Simulation summary

- breaking of the Si-O bond in a cluster model of SiO₂, SiF₃-OSi(OH)₃, by H₃PO₄ with H₃O⁺ participation in the aqueous phase, explicit solvation by 3 extra waters, 1 molar etchant in preassociated form, associative channel: LC-ωPBE-D3(BJ)/SMD//B3LYP-D4 (remark: this method missed its lab check; the change with temperature is unreliable) log10 of the Eyring rate per bond in s⁻¹ (80 °C, 1 mol/L of preassociated etchant) 2.3, log10 of the Eyring rate per bond in s⁻¹ (160 °C, 1 mol/L of preassociated etchant) 2.0
- HF-mediated Si–O bond scission in the SiO₂ model cluster Si(OH)₂F-OSi(OH)₃ in water, microsolvated with 1 extra H2O, 1 mol·L⁻¹ etchant, associative (via adduct): DLPNO-CCSD(T)/CBS//B3LYP-D4 plus ωB97M-V/SMD solvation (remark: this method missed its lab check; the change with temperature is unreliable) log10 of the Eyring rate per bond in s⁻¹ (80 °C, 1 mol/L of etchant) 2.1
- breaking of the In–P bond in the InP model compound In(OH)₂(H₂O)-PH₂ by ethanoic acid under aqueous conditions, pathway with the entering group first bound to the metal, at 1 M etchant with 3 more explicit waters: r²SCAN-D4/SMD//B3LYP-D4 (remark: this method missed its lab check; the change with temperature is unreliable; the metal has fewer neighbors than in many solids, so may react far more easily than its film; the metal may hold too few waters; ωB97M-V's barriers on metals are below measured ones) log10 of the Eyring rate per bond in s⁻¹ (80 °C, 1 mol/L of etchant) 0.9
- reaction Si(SiH₃)(SnH₃)(OH)-H + F⁻ (Si-H cleavage, aqueous, SiGeSn cluster model), plus 3 explicit H2O, etchant conc. 1 M, proceeding associatively: LC-ωPBE-D3(BJ)/SMD//B3LYP-D4 (remark: this method missed its lab check; the change with temperature is unreliable) log10 of the Eyring rate per bond in s⁻¹ (80 °C, 1 mol/L of etchant) -2.9
- Si–Ge bond cleavage in Si(OH)₃-GeH₃ (a cluster model of SiGe) by aqueous F⁻ in the presence of NH₄⁺, explicit solvation by 3 extra waters, 1 molar etchant in preassociated form, associative channel: r²SCAN-D4/SMD//B3LYP-D4 (remark: this method missed its lab check; the change with temperature is unreliable; ωB97M-V's barriers for Ge and SiGe are far above those from measured etch rates) log10 of the Eyring rate per bond in s⁻¹ (80 °C, 1 mol/L of preassociated etchant) 6.3
- Si-O bond breaking by OH⁻ in the water-solvated Si(CH₃)(OH)₂-OSiH₃ cluster model of a low-permittivity organosilicate, no extra explicit H2O, [etchant] = 1 M, associative mechanism: PBE0-D3(BJ)/SMD//B3LYP-D4 (remark: this method missed its lab check; the change with temperature is unreliable; with so few waters the barrier may be far off) log10 of the Eyring rate per bond in s⁻¹ (80 °C, 1 mol/L of etchant) 3.5
- aqueous wet-etch step in which two HF together break the Si-O bond of the SiO₂ model Si(OH)F₂-OSi(OH)₃, explicit solvation by 3 extra waters, 1 molar etchant in preassociated form, associative channel: r²SCAN-D4/SMD//B3LYP-D4 (remark: this method missed its lab check; the change with temperature is unreliable) log10 of the Eyring rate per bond in s⁻¹ (80 °C, 1 mol/L of preassociated etchant) 7.3
- cleavage of the Si-C bond of SiF₃-CH₂Cl by water in aqueous solution, with SiF₃-CH₂Cl as a cluster model of a low-k film as made or after a plasma, 3 additional explicit water molecules, pure water, associative mechanism: r²SCAN-D4/SMD//B3LYP-D4 (remark: this method missed its lab check; the change with temperature is unreliable) log10 of the Eyring rate per bond in s⁻¹ (80 °C, in pure water) -5.9, log10 of the Eyring rate per bond in s⁻¹ (160 °C, in pure water) -4.0
- the aqueous oxidation of the Si-Si bond of Si(OH)3-SiH(SiH3)2 (a cluster model of silicon) by HO2⁻, 3 further explicit waters, etchant at 1 mol/L, multistep oxidation: PBE0-D3(BJ)/SMD//B3LYP-D4 (remark: this method missed its lab check; the change with temperature is unreliable) log10 of the Eyring rate per bond in s⁻¹ (80 °C, 1 mol/L of etchant) 6.3
- aqueous scission of the Si-Si bond in SiF₂-Si by F⁻ together with NH₄⁺ on the edge of a 10-atom silicon cage terminated with H, a cluster model of Si (100), explicit solvation by 3 extra waters, 1 molar etchant in preassociated form, associative channel: LC-ωPBE-D3(BJ)/SMD//B3LYP-D4 (remark: this method missed its lab check; the change with temperature is unreliable) log10 of the Eyring rate per bond in s⁻¹ (80 °C, 1 mol/L of preassociated etchant) 1.6
- the aqueous cleavage of the Si-N bond of SiF3-NHSi(NH2)3 (a cluster model of silicon nitride) by OH⁻, 3 further explicit waters, etchant at 1 mol/L, associative path: r²SCAN-D4/SMD//B3LYP-D4 (remark: this method missed its lab check; the change with temperature is unreliable; ωB97M-V's Si-N barriers are far below those from measured etch rates) log10 of the Eyring rate per bond in s⁻¹ (80 °C, 1 mol/L of etchant) 5.4
- aqueous cleavage of the Si-O bond of Si(CH3)2-O in the ring Si(CH3)2O(SiH2O)3 (a cluster model of a low-k organosilicate) by HF with H3O⁺, direct reaction with 1 M pre-associated etchant without forming an adduct, 3 extra explicit solvent waters: ωB97M-V/C-PCM//B3LYP-D4 (remark: this method missed its lab check; the change with temperature is unreliable) log10 of the Eyring rate per bond in s⁻¹ (80 °C, 1 mol/L of preassociated etchant) -3.1
- Ga-O bond-breaking reaction in aqueous etching of Ga silicate by the F⁻ ion (cluster model Ga(OH)₂(H₂O)-OSi(OH)₃), pathway with the entering group first bound to the metal, at 1 M etchant with 3 more explicit waters: PBE0-D3(BJ)/SMD//B3LYP-D4 (remark: this method missed its lab check; the change with temperature is unreliable; the metal has fewer neighbors than in many solids, so may react far more easily than its film; the metal may hold too few waters; ωB97M-V's barriers on metals are below measured ones; forms with a further bridge, which can be much lower, were left out) log10 of the Eyring rate per bond in s⁻¹ (80 °C, 1 mol/L of etchant) 5.1
- acid-promoted hydrolysis of the Sn–N linkage in SnF₃-NHSn(OH)₃, a molecular model of surface-oxidised tin nitride, by H₃O⁺ in the aqueous phase, explicit solvation by 3 extra waters, 1 molar etchant, hydrolytic mechanism: PBE0-D3(BJ)/SMD//B3LYP-D4 (remark: this method missed its lab check; the change with temperature is unreliable; the metal has fewer neighbors than in many solids, so may react far more easily than its film; the metal may hold too few waters; ωB97M-V's barriers on metals are below measured ones; forms with a further bridge, which can be much lower, were left out) log10 of the Eyring rate per bond in s⁻¹ (80 °C, 1 mol/L of etchant) -0.3, log10 of the Eyring rate per bond in s⁻¹ (160 °C, 1 mol/L of etchant) 2.2
- the aqueous cleavage of the Si-H bond of SiH2(GeH3)-H (a cluster model of SiGe) by OH⁻ with N(CH3)4⁺, 3 further explicit waters, etchant at 1 mol/L, its parts already together, associative path: ωB97M-V/C-PCM//B3LYP-D4 (remark: this method missed its lab check; the change with temperature is unreliable) log10 of the Eyring rate per bond in s⁻¹ (80 °C, 1 mol/L of preassociated etchant) 2.8
- Si–O bond-breaking reaction of the OH⁻ anion with the silylated oxide or low-κ film model cluster SiH(CH₃)₂-OSiH₃ in water, plus 3 explicit H2O, etchant conc. 1 M, proceeding associatively: r²SCAN-D4/SMD//B3LYP-D4 (remark: this method missed its lab check; the change with temperature is unreliable) log10 of the Eyring rate per bond in s⁻¹ (80 °C, 1 mol/L of etchant) 3.4
- the aqueous cleavage of the Si-H bond of SiH2(SiH3)-H (a cluster model of silicon) by HF2⁻ with NH4⁺, 3 further explicit waters, etchant at 1 mol/L, its parts already together, associative path: LC-ωPBE-D3(BJ)/SMD//B3LYP-D4 (remark: this method missed its lab check; the change with temperature is unreliable) log10 of the Eyring rate per bond in s⁻¹ (80 °C, 1 mol/L of preassociated etchant) -0.1
- aqueous cleavage of the Si-O bond of Si(CH3)2-O in the ring Si(CH3)2O(SiH2O)2 (a cluster model of a low-k organosilicate) by HF with H3O⁺, direct reaction with 1 M pre-associated etchant without forming an adduct, 3 extra explicit solvent waters: r²SCAN-D4/SMD//B3LYP-D4 (remark: this method missed its lab check; the change with temperature is unreliable) log10 of the Eyring rate per bond in s⁻¹ (80 °C, 1 mol/L of preassociated etchant) -1.0
- Si–N bond-breaking reaction between HF₂⁻ and a cluster mimicking silicon nitride (Si(OH)₃-NH₂) under aqueous conditions, plus 4 explicit H2O, etchant conc. 1 M, proceeding associatively: r²SCAN-D4/SMD//B3LYP-D4 (remark: this method missed its lab check; the change with temperature is unreliable; ωB97M-V's Si-N barriers are far below those from measured etch rates) log10 of the Eyring rate per bond in s⁻¹ (80 °C, 1 mol/L of etchant) 9.7
- the aqueous cleavage of the Ge-Si bond of GeH2(SiH3)-SiH3 (a cluster model of SiGe) by HF, 4 further explicit waters, etchant at 1 mol/L, direct path with no adduct: ωB97M-V/C-PCM//B3LYP-D4 (remark: this method missed its lab check; the change with temperature is unreliable; ωB97M-V's barriers for Ge and SiGe are far above those from measured etch rates) log10 of the Eyring rate per bond in s⁻¹ (80 °C, 1 mol/L of etchant) -15.4
- aqueous-phase scission of the germanium–oxygen bond in Ge(OH)₃-OGe(OH)₃ (a molecular model for GeO₂) by the OH⁻ ion, plus 6 explicit H2O, etchant conc. 1 M, proceeding associatively: PBE0-D3(BJ)/SMD//B3LYP-D4 (remark: this method missed its lab check; the change with temperature is unreliable) log10 of the Eyring rate per bond in s⁻¹ (80 °C, 1 mol/L of etchant) 10.3
- aqueous-phase hydrolysis of the Mo-O linkage by water in the MoO₂(OH)-OMoO₂OH cluster representing MoO₃, hydrolysis in pure water, 6 additional explicit water molecules: ωB97M-V/C-PCM//B3LYP-D4 (remark: this method missed its lab check; the change with temperature is unreliable; the metal has fewer neighbors than in many solids, so may react far more easily than its film; the metal may hold too few waters; ωB97M-V's barriers on metals are below measured ones; forms with a further bridge, which can be much lower, were left out) log10 of the Eyring rate per bond in s⁻¹ (80 °C, in pure water) 8.0, log10 of the Eyring rate per bond in s⁻¹ (160 °C, in pure water) 8.8
- Si–Si bond oxidation by H₂O₂ in the presence of HF in water (SiH(OH)₂-SiH₃ cluster model of Si), stepwise oxidation by 1 molar preassociated etchant with 3 added explicit waters: ωB97M-V/C-PCM//B3LYP-D4 (remark: this method missed its lab check; the change with temperature is unreliable) log10 of the Eyring rate per bond in s⁻¹ (80 °C, 1 mol/L of preassociated etchant) -2.6
- the aqueous oxidation of the Si-Si bond of Si(OH)3-SiH2BH3⁻ (a cluster model of boron-doped silicon) by H2O2, 3 further explicit waters, etchant at 1 mol/L, one-step oxidation: ωB97M-V/C-PCM//B3LYP-D4 (remark: this method missed its lab check; the change with temperature is unreliable; another saddle is lower in this method) log10 of the Eyring rate per bond in s⁻¹ (80 °C, 1 mol/L of etchant) -8.3